Calculated properties

compound  space group  system  functional  formation enthalpy [eV per atom]
Al13Ti2Sc5  P4/mmm  -  r2SCAN  -0.38
VAlLaSrO6  I-4m2  -  r²SCAN+U  -3.31
Nb2HfCa2Cs2O10  P2_1/c  -  r2SCAN  -3.06
WCa2SrO6  R3  -  HSE06  -2.82
Ag  P-3m1  -  r²SCAN+rVV10  0.09
NiMnGe  P-62m  -  r2SCAN  -0.34
TcMo2Ti2  R-3m  -  r2SCAN  -0.33
AlSr2TlO5  Ima2  -  HSE06  -2.29
Ba2Ge3Si  Imm2  -  r²SCAN+rVV10  -0.56
Ir9N2H6As9S9  P2_1  -  rev-vdW-DF2  -0.51
Mo3Nb2O14  Imm2  -  r²SCAN+rVV10  -2.37
PtSnS4  P-3m1  -  r²SCAN+rVV10  -0.48
Zn9Ir2Ru  I4/mmm  -  r2SCAN  -0.24
MgCs2GeTe2Se2  P-42_1m  -  HSEsol  -0.94
La2TeO6  P321  -  r²SCANh  -2.73
Zr6N5  C2/m  -  r2SCAN  -1.80
Hf3In2O9  C2  -  r2SCAN  -3.01
Ni2Fe3Sb4  P4_2/m  -  r2SCAN  -0.01
SnCuY  F-43m  -  r2SCAN  -0.68
BeCu2SiTe4  I-42m  -  HSE06  -0.26
HfZrBeGe3Se  Cmcm  -  r2SCAN  -0.47
NiSrO2  Cmcm  without spin polarization  r2SCAN  -2.08
PtWTa2  P4/nmm  -  r2SCAN  -0.37
Nb3GaSi5  C2  -  r2SCAN  -0.49